spinel zinc gallium oxide (Fd-3m), vanadium dopant on a zinc site, 1 in every 4 substituted by N12 (remark: doubtful: it includes the strain energy of another functional's geometry) => energy of substitution 1.23 eV